formula & symmetry & case & method & charge-state transition level (2+/+) referenced to the VBM [eV] & charge-state transition level (2+/+) under the CBM [eV] & charge-state transition level (+/0) referenced to the VBM [eV] & charge-state transition level (+/0) under the CBM [eV] \\
\hline
Al4GaP5 & Imm2, #44 & point defect P_Ga & DFT-HSE06 & 1.31 & 0.96 & 1.40 & 0.87 \\